half-Heusler VRuSb (space group F-43m) by GGA-PBEsol -> shear modulus (Hill average) 50.48 GPa, Young's modulus (Hill average) 138.4 GPa, elastic constant C11 254.8 GPa, elastic constant C12 141.8 GPa, elastic constant C44 46.82 GPa
CsRb2TeF (space group P4/mmm) by SevenNet-l3i5 (machine-learned potential) -> shear modulus (Hill average) 5.82 GPa, Young's modulus (Hill average) 15.46 GPa, elastic constant C11 26.10 GPa, elastic constant C12 11.81 GPa, elastic constant C13 7.42 GPa, elastic constant C33 29.09 GPa
Mg3ZnSi4O12 (space group C2) by GGA-PBEsol -> shear modulus (Hill average) 31.23 GPa, Young's modulus (Hill average) 85.25 GPa, highest zone-centre vibration of the computed cell 1095 cm⁻¹, energy of mixing from ZnSiO3 and MgSiO3 in the Ibam structure -2.194 meV/atom, Poisson's ratio (Hill average) 0.365, longitudinal speed of sound in a polycrystal 7.497 km/s
Co4AlIn2Ge (space group Pmmm) by PET-OMat-S (machine-learned potential) -> shear modulus (Hill average) 52.35 GPa, Young's modulus (Hill average) 139.7 GPa, highest zone-centre vibration of the computed cell 274.1 cm⁻¹, energy of mixing from Co4Al3Ge and Co4In3Ge in the Pmmm structure 81.25 meV/atom, Poisson's ratio (Hill average) 0.334, longitudinal speed of sound in a polycrystal 4.966 km/s
Ta2RhNiCu2Al2 (space group P-4m2) by PET-OMat-S (machine-learned potential) -> shear modulus (Hill average) 49.67 GPa, Young's modulus (Hill average) 136.3 GPa, elastic constant C11 261.3 GPa, elastic constant C12 105.6 GPa, elastic constant C13 163.6 GPa, elastic constant C33 212.3 GPa
Sr2CaZr3N6 (space group C2/m) by PET-OMat-S (machine-learned potential) -> shear modulus (Hill average) 107.8 GPa, Young's modulus (Hill average) 260.5 GPa, highest zone-centre vibration of the computed cell 581.0 cm⁻¹, energy of mixing from CaZrN2 and SrZrN2 in the R-3m structure 11.47 meV/atom, Poisson's ratio (Hill average) 0.208, longitudinal speed of sound in a polycrystal 7.271 km/s
RbAgS (space group P-6m2) by MACE-MPA-0 (machine-learned potential) -> shear modulus (Hill average) 16.89 GPa, Young's modulus (Hill average) 43.11 GPa, elastic constant C11 75.41 GPa, elastic constant C12 38.20 GPa, elastic constant C13 13.01 GPa, elastic constant C33 38.16 GPa
Sc3FeRh2 (space group P4/mmm) by HSE03 (remark: doubtful) -> shear modulus (Hill average) 26.36 GPa, Young's modulus (Hill average) 73.37 GPa, elastic constant C11 141.9 GPa, elastic constant C12 127.6 GPa, elastic constant C13 75.00 GPa, elastic constant C33 176.0 GPa
Ga4AlN5 (space group R3m) by GFN1-xTB (tight binding) -> shear modulus (Hill average) 53.83 GPa, Young's modulus (Hill average) 136.4 GPa, elastic constant C11 178.9 GPa, elastic constant C12 62.27 GPa, elastic constant C13 51.60 GPa, elastic constant C33 189.2 GPa
Au2PdCuIn2 (space group C2) by MACE-MPA-0 (machine-learned potential) -> shear modulus (Hill average) 22.77 GPa, Young's modulus (Hill average) 63.00 GPa, Poisson's ratio (Hill average) 0.383, longitudinal speed of sound in a polycrystal 3.183 km/s, transverse speed of sound in a polycrystal 1.384 km/s, elastic Debye temperature 176.1 K
LiMoOsIn (space group F-43m) by PET-MAD-S 1.6 (machine-learned potential) -> shear modulus (Hill average) 41.65 GPa, Young's modulus (Hill average) 115.4 GPa, elastic constant C11 216.5 GPa, elastic constant C12 142.6 GPa, elastic constant C44 45.10 GPa, Poisson's ratio (Hill average) 0.385
Be3Cd3Se2Te4 (space group P3m1) by PET-MAD-S 1.6 (machine-learned potential) -> shear modulus (Hill average) 17.31 GPa, Young's modulus (Hill average) 46.18 GPa, elastic constant C11 62.40 GPa, elastic constant C12 34.22 GPa, elastic constant C13 30.42 GPa, elastic constant C33 114.1 GPa
CsRbAuBr (space group F-43m) by PET-MAD-S 1.6+D3(BJ) (machine-learned potential) -> shear modulus (Hill average) 3.52 GPa, Young's modulus (Hill average) 9.31 GPa, elastic constant C11 19.81 GPa, elastic constant C12 3.35 GPa, elastic constant C44 1.82 GPa, Poisson's ratio (Hill average) 0.324
ScPd2Cu (space group I4/mmm) by PET-OMat-S (machine-learned potential) -> shear modulus (Hill average) 52.81 GPa, Young's modulus (Hill average) 139.9 GPa, elastic constant C11 179.6 GPa, elastic constant C12 99.55 GPa, elastic constant C13 116.2 GPa, elastic constant C33 173.7 GPa
SnGe2SiS8 (space group P-4) by GGA-PBEsol -> shear modulus (Hill average) 13.22 GPa, Young's modulus (Hill average) 32.57 GPa, elastic constant C11 38.08 GPa, elastic constant C12 -0.74 GPa, elastic constant C13 21.57 GPa
TiPd2Cu (space group I4/mmm) by PET-OMat-S (machine-learned potential) -> shear modulus (Hill average) 69.87 GPa, Young's modulus (Hill average) 182.6 GPa, elastic constant C11 207.9 GPa, elastic constant C12 136.2 GPa, elastic constant C13 126.3 GPa, elastic constant C33 224.5 GPa
MgSn2ZnTe4 (space group C2/m) by PET-MAD-S 1.6 (machine-learned potential) -> shear modulus (Hill average) 18.65 GPa, Young's modulus (Hill average) 49.05 GPa, Poisson's ratio (Hill average) 0.315, longitudinal speed of sound in a polycrystal 3.364 km/s, transverse speed of sound in a polycrystal 1.748 km/s, elastic Debye temperature 190.7 K
chalcopyrite CuBS2 by PET-OMAD-S (machine-learned potential) -> shear modulus (Hill average) 63.52 GPa, Young's modulus (Hill average) 162.3 GPa, elastic constant C11 183.8 GPa, elastic constant C12 95.11 GPa, elastic constant C13 92.55 GPa, elastic constant C33 169.2 GPa
Pb3CdS4 (space group C2/m) by PET-OMAD-S (machine-learned potential) -> shear modulus (Hill average) 23.71 GPa, Young's modulus (Hill average) 62.41 GPa, Poisson's ratio (Hill average) 0.316, longitudinal speed of sound in a polycrystal 3.449 km/s, transverse speed of sound in a polycrystal 1.788 km/s, elastic Debye temperature 206.2 K
LaNi2Si (space group Pmmn) by PET-OMat-S (machine-learned potential) -> shear modulus (Hill average) 26.15 GPa, Young's modulus (Hill average) 71.69 GPa, Poisson's ratio (Hill average) 0.371, longitudinal speed of sound in a polycrystal 4.352 km/s, transverse speed of sound in a polycrystal 1.973 km/s, elastic Debye temperature 254.7 K
Mg4Mn4Sn2SiGe (space group Imm2) by PET-OMat-S (machine-learned potential) -> shear modulus (Hill average) 34.31 GPa, Young's modulus (Hill average) 87.59 GPa, highest zone-centre vibration of the computed cell 311.9 cm⁻¹, energy of mixing from Mg4Mn4Si3Ge and Mg4Mn4Sn3Ge in the I4mm structure 22.12 meV/atom, Poisson's ratio (Hill average) 0.277, longitudinal speed of sound in a polycrystal 4.672 km/s
SrMgAl2 (space group R3m) by SevenNet-l3i5 (machine-learned potential) -> shear modulus (Hill average) 18.81 GPa, Young's modulus (Hill average) 49.16 GPa, elastic constant C11 82.15 GPa, elastic constant C12 39.04 GPa, elastic constant C13 25.36 GPa, elastic constant C33 52.96 GPa
VW2S4 (space group C2/m) by MACE-MPA-0 (machine-learned potential) -> shear modulus (Hill average) 71.42 GPa, Young's modulus (Hill average) 174.9 GPa, highest zone-centre vibration of the computed cell 369.1 cm⁻¹, Poisson's ratio (Hill average) 0.224, longitudinal speed of sound in a polycrystal 4.968 km/s, transverse speed of sound in a polycrystal 2.961 km/s
SnPb2SiO8 (space group C2/m) by GGA-PBEsol -> shear modulus (Hill average) 74.73 GPa, Young's modulus (Hill average) 195.1 GPa, Poisson's ratio (Hill average) 0.305, longitudinal speed of sound in a polycrystal 5.770 km/s, transverse speed of sound in a polycrystal 3.055 km/s, elastic Debye temperature 445.2 K
Rb2AgRhH6 (space group P-3m1) by PET-MAD-S 1.6 (machine-learned potential) -> shear modulus (Hill average) 13.56 GPa, Young's modulus (Hill average) 34.18 GPa, elastic constant C11 36.04 GPa, elastic constant C12 12.89 GPa, elastic constant C13 2.40 GPa, elastic constant C33 130.3 GPa
Al2CO (space group I-42d) by PET-OMAD-S (machine-learned potential) -> shear modulus (Hill average) 74.30 GPa, Young's modulus (Hill average) 192.6 GPa, elastic constant C11 195.7 GPa, elastic constant C12 144.3 GPa, elastic constant C13 121.6 GPa, elastic constant C33 255.5 GPa
MgAgGaSe3 (space group Cm) by PET-MAD-S 1.6 (machine-learned potential) -> shear modulus (Hill average) 17.34 GPa, Young's modulus (Hill average) 46.66 GPa, Poisson's ratio (Hill average) 0.346, longitudinal speed of sound in a polycrystal 3.922 km/s, transverse speed of sound in a polycrystal 1.905 km/s, elastic Debye temperature 216.8 K
Ba2ScTiO6 (space group Fm-3m) by PET-OMAD-S (machine-learned potential) -> shear modulus (Hill average) 81.78 GPa, Young's modulus (Hill average) 206.3 GPa, elastic constant C11 269.1 GPa, elastic constant C12 81.38 GPa, elastic constant C44 74.58 GPa, Poisson's ratio (Hill average) 0.261
HfZrMoIr (space group F-43m) by PET-OMat-S (machine-learned potential) -> shear modulus (Hill average) 71.94 GPa, Young's modulus (Hill average) 190.9 GPa, elastic constant C11 311.3 GPa, elastic constant C12 120.3 GPa, elastic constant C44 59.44 GPa, Poisson's ratio (Hill average) 0.327
In2LuAlS6 (space group R3) by MACE-MPA-0 (machine-learned potential) -> shear modulus (Hill average) 30.19 GPa, Young's modulus (Hill average) 80.15 GPa, elastic constant C11 124.2 GPa, elastic constant C12 64.71 GPa, elastic constant C13 51.51 GPa, elastic constant C33 114.9 GPa
Nb6PtSn (space group Pm-3) by PET-MAD-S 1.6 (machine-learned potential) -> shear modulus (Hill average) 53.04 GPa, Young's modulus (Hill average) 143.3 GPa, elastic constant C11 264.3 GPa, elastic constant C12 108.5 GPa, elastic constant C44 40.82 GPa, Poisson's ratio (Hill average) 0.351
NaAgGe2H6 (space group Pm) by PET-OMat-S (machine-learned potential) -> shear modulus (Hill average) 7.00 GPa, Young's modulus (Hill average) 17.22 GPa, Poisson's ratio (Hill average) 0.231, longitudinal speed of sound in a polycrystal 2.548 km/s, transverse speed of sound in a polycrystal 1.508 km/s, elastic Debye temperature 200.7 K